Calculated properties

According to DFT (LDA), the lanthanum lutetium tantalum oxide LaLuTa2O8 (C2, no. 5) (remark: doubtful: it includes the strain energy of another functional's geometry) has an energy of mixing from LuTaO4 and LaTaO4 in the C2/c structure of 19.99 meV/atom.